First-principles data

trilayer MoS2–WS2–MoS2 stacked AbA–BcB–CbC from the bottom up, sites lettered from the bottom, anions in capitals, strained to a common lattice
functional: r²SCAN+rVV10
remark: not checked against measurements
share of the conduction band minimum on layer 2 from the bottom: 0.00 %
share of the conduction band minimum on layer 3 from the bottom: 0.00 %